Task: estimate the r2SCAN+rVV10 result for Rh_4 on clean α-MoO3(010) (not reacted with the substrate) (remark: this method missed its lab check; an atom lies within the surface).
Answer: energy of the heaped or upright form less the flat-lying form -0.28 eV

Q: What does rev-vdW-DF2 give for MoH2Cp2 adsorbed on Mo(110) precovered with 4.6 H per nm² (surface cell area 1.75 nm²)?
A: The shortest bond from adsorbate Mo to surface Mo is 2.69 Å, the shortest C-Mo distance (adsorbate C, surface Mo) is 2.18 Å, the shortest H-Mo distance (adsorbate H, surface Mo) is 1.91 Å, the longest carbon-carbon bond length in the adsorbate is 1.50 Å, the longest Mo–C bond in the adsorbed species is 2.41 Å and the longest Mo–H bond in the adsorbed species is 2.08 Å.

Task: estimate the HSE06 (partly with r2SCAN force constants) + T-matrix and Boltzmann transport result for tin-site lithium (Li_Sn) in rutile tin dioxide (space group P42/mnm) (defects of charge -3 at 1×10²⁰ cm⁻³, no scattering by free electrons or holes, mean over crystal directions) (remark: the same calculation in r2SCAN missed its lab check on dopants that give free carriers; the defect's scattering is probably a little low).
Answer: phonon thermal conductivity at room temperature with defect-induced force-constant changes but no mass difference 26.7 W/m-K

Q: What does LAK on r2SCAN geometries give for an O atom (bonded to 2 In and 1 Ga; to 2 In and 2 Ga without the defect; 2.65 Å from the defect) at an O vacancy holding one H (charge +1; as H on metal; the missing O was bonded to 2 In and 1 Ga; nearest metals Ga at 1.7 Å, In at 2.1 Å, In at 2.8 Å, Ga at 3.1 Å and Ga at 3.2 Å) in amorphous InGaO_x (In/Ga = 1/1) (remark: such values missed their lab check; a learned potential made the glass)?
A: The C_Q (e²qQ/h) of ¹⁷O is 3.98 MHz.

Task: estimate the r2SCAN+rVV10 result for one W atom on free-standing monolayer 1T-HfS2 with two S vacancies, one in each face and as close as they can be (where it lands, in a periodic sheet of 46 atoms) (remark: the spin state depends on the k-mesh).
Answer: E_HOMO vs. vacuum level on the side with the atom -5.00 eV and lowest unoccupied molecular orbital (LUMO) energy with respect to the vacuum on the atom's side of the sheet -4.80 eV

Task: estimate the r2SCAN+rVV10 result for a surface Ir atom (bonded to H and 9 Ir, and to Si of the adsorbate; 0.2 Å above the adsorbate-free surface's top heavy atom) beside reacted SiH(NMe2)3 (split into C6H18N3Si (on Ir) and H (on Ir)) on pristine Ir(111) (0.98 nm⁻² coverage) (remark: other products may be lower).
Answer: length of the Ir–H bond 1.79 Å, minimum Ir–Ir bond length 2.74 Å, longest Ir–Ir bond 2.83 Å and d(Ir–Si_ads) 2.31 Å

Q: What does r2SCAN ΔSCF on r2SCAN+rVV10 geometries give for a C atom (bonded to 2 H and 2 C; one of 2 alike) of intact adsorbed (benzene)(1,3-cyclohexadiene)ruthenium on pristine Ru(0001) (0.99 nm⁻² coverage) (remark: its lab check passed, but had no case like this; partly dissociated, with a bond stretched by over 18%; at best metastable, as a reacted form is lower; the hole is probably overscreened in this small cell; a charge-transfer final state, so the main line may lie higher)?
A: The C 1s core-level binding energy relative to EF (calibrated against one experimental peak) is 284.91 eV.

Task: estimate the r2SCAN on HSE06 geometries result for the vacancy-vacancy pair (V_C–V_Si) in 4H-silicon carbide (4H polytype, charge +1, spin 3/2, on the hexagonal site of C and the hexagonal site of Si, about C3v symmetry, nucleus: C with 4 Si at 1.88 to 1.89 Å, 2.91 Å from the atom with the most spin, mean of 6 alike) (remark: a state with opposed spins is lower; not HSE06's ground state).
Answer: net spin within the atom's Voronoi cell 0.046 electrons

Q: What does r2SCAN+rVV10 give for a surface Si atom (bonded to F and 2 Si, and to C of the adsorbate; 1.4 Å below the adsorbate-free surface's top heavy atom; one of 2 alike) beside reacted CO (inserted into a surface Si-Si bond) on silicon (100) surface in the 2×1 reconstruction with one fluorine atom bonded to each dimer atom (0.85 nm⁻² coverage) (remark: other products may be lower)?
A: The length of the Si–F bond is 1.60 Å, the bond distance R(Si–Si) is 2.35 Å and the d(Si–C_ads) is 1.95 Å.

Task: estimate the RPBE//rev-vdW-DF2 result for the reaction Ti(NH2)Br* + H* → Ti(NH2)* + HBr* on the N/Ti-terminated TiN(100) surface (remark: freeing the products takes more than this barrier; a lower minimum lies just before the saddle; a reactant or product has no intact minimum).
Answer: ETS − EIS, with the reactants adsorbed separately as the initial state 2.65 eV

Task: estimate the r2SCAN+rVV10 result for H on Se's site in free-standing monolayer 1T-ZrSe2 (remark: depends on the cell's size; not checked against measurements).
Answer: neutral-state formation energy with gaseous H2 and solid selenium as the reference phases 2.18 eV

Q: What does PBEsol + Boltzmann transport with a constant relaxation time give for BIr3Sc (space group Pm-3m) (r2SCAN-relaxed structure) (remark: the same calculation in r2SCAN missed its lab check on Hall coefficients for a constant mean free path)?
A: The ordinary low-field Hall coefficient RH at 295 K (negative for electrons) is 0.295 ×10⁻¹⁰ m³/C.

Q: What does HSE06 give for silicon-site lead (Pb_Si) in beta-silicon nitride (space group P63/m) (lowest-energy configuration for each charge state) (remark: not checked against measurements)?
A: The (2−/0) charge transition level above the VBM is 3.21 eV, the shift per unit pressure of the (0/-2) defect level measured from the valence band edge, ET − EV is -9 meV/GPa and the pressure coefficient of the depth of the (0/-2) charge transition level below the conduction band edge is 22 meV/GPa.

Task: estimate the ωB97M(2)//PBE0-D3(BJ) result for the gas-phase reaction SeHI → SeH + I (remark: spin-orbit coupling is treated only roughly).
Answer: bond dissociation enthalpy (BDE) at 298 K 168.3 kJ/mol

Task: estimate the PBEsol result for Rh-site Ar impurity at the 60° dislocation (b = 1/2⟨110⟩) in rhodium (space group Fm-3m) (slip vector 1/2⟨110⟩ on (111), line sense along ⟨110⟩, one defect per 8.0 Å of dislocation length).
Answer: dNN(Ar) in the bulk 2.72 Å and Löwdin partial charge of Ar in bulk material 0.33 e

Q: What does HSE06 ΔSCF give for the mean line of the regular O atoms inside the amorphous Al2O3 in a stack of amorphous Al2O3 on amorphous In3GaZn2O8 (remark: one small model of the interface; includes this model's interface dipole)?
A: The ΔBE(O 1s) vs. the amorphous In3GaZn2O8 interior mean is 0.91 eV.

Task: estimate the PBE0-D3(BJ)//ωB97X-D3(BJ) result for the reactant complex of the gas-phase oxidative addition MoHCp(CO)2 + NH3 → MoH2(NH2)Cp(CO)2 (singlet spin state) (remark: not checked against measurements).
Answer: 298 K enthalpy referenced to the isolated reactants -127.8 kJ/mol

Q: What does LAK give for η-AuSn4 (space group Ccce) (DFT-r2SCAN optimised structure, c0 < a0 < b0)?
A: The ρλ along the a axis at constant λ is 13.6 ×10⁻¹⁶ Ω m², the b-axis ρ₀λ figure of merit in the constant-mean-free-path approximation is 16.2 ×10⁻¹⁶ Ω m², the c-axis ρ₀λ figure of merit in the constant-mean-free-path approximation is 16.3 ×10⁻¹⁶ Ω m² and the resistivity × mean free path (constant MFP, based on direction-averaged conductivity) is 15.2 ×10⁻¹⁶ Ω m².

Q: What does LAK on r2SCAN geometries give for an O atom (bonded to 2 In and 2 Zn; 3.58 Å from the defect) at an O vacancy holding one H (charge +1; as H on metal; the missing O was bonded to 2 In and 2 Zn; nearest metals Zn at 1.9 Å, In at 2.0 Å, In at 2.2 Å, Zn at 2.4 Å and Zn at 3.0 Å) in a-InGaZnO (In:Ga:Zn = 5:1:6) (remark: such values missed their lab check; a learned potential made the glass)?
A: The C_Q (e²qQ/h) of ¹⁷O is 2.12 MHz.

Task: estimate the harmonic transition-state theory on r2SCAN+rVV10//rev-vdW-DF2 result for the reaction NbH3Cp2* → NbH2Cp2* + H* on Si-terminated NbSi2(10-12) precovered with 4.9 I per nm² (surface cell area 2.05 nm²) (remark: the same calculation in rev-vdW-DF2 missed its lab check on clean surfaces' barriers; the surface itself rearranges; the barrier may be far too high, as the path may not begin at the reactant's lowest pose; the layer rearranges into a higher form than its reference, and a lower one may exist; may be too fast, as any rise to the separated fragments isn't counted).
Answer: log10(k1/s⁻¹), forward step, T = 200 °C -10.6, log10(k1/s⁻¹), forward step, T = 300 °C -6.7 and log10(k1/s⁻¹), forward step, T = 400 °C -4.0

Q: What does r2SCAN on HSE06 geometries give for hafnium-site chromium (Cr_Hf) in monoclinic hafnium oxide (space group P21/c) (charge +2, spin 1, about C1 symmetry, nucleus: O with 3 Hf at 2.17 to 2.41 Å and 1 Cr at 2.18 Å, 2.18 Å from the atom with the most spin) (remark: a lower, rearranged state exists; in a test radical the isotropic part was over 25% off the all-electron value)?
A: The isotropic ¹⁷O hyperfine constant A_iso is -5.88 MHz and the anisotropic ¹⁷O hyperfine coupling constant b (A∥ = a + 2b) is -5.14 MHz.

Q: What does ωB97M(2)//PBE0-D3(BJ) give for the gas-phase reaction MoCpH(CO)3 + NH3 → MoH(NH2)(CO)3 + CpH (remark: not checked against measurements)?
A: The reaction enthalpy at 298 K is 257.1 kJ/mol.

Q: What does PBE0-D3(BJ)//ωB97X-D3(BJ) give for the gas-phase dissociative electron attachment e⁻ + Sn(CH2Ph)Cl3 → SnCl3⁻ + CH2Ph (remark: not checked against measurements)?
A: The reaction threshold energy from thermochemistry at 0 K is -1.69 eV.

Q: What does rev-vdW-DF2 give for the band of the O-H stretch of hydrogen-bonded OH bonded to Si (the higher in wavenumber of 2 such; one mode per cell) at the reacting site after the step O-H* + HfCp(NMe2)3 → O-Hf(C5H5)(NMe2)2* + HNMe2 on α-cristobalite SiO2(101) with 4.9 single silanols per nm² (1.6 nm² cell) (remark: such values missed their lab check in r2SCAN+rVV10; the product may have lower forms)?
A: The harmonic vibrational wavenumber ν̃ is 3344 cm^-1.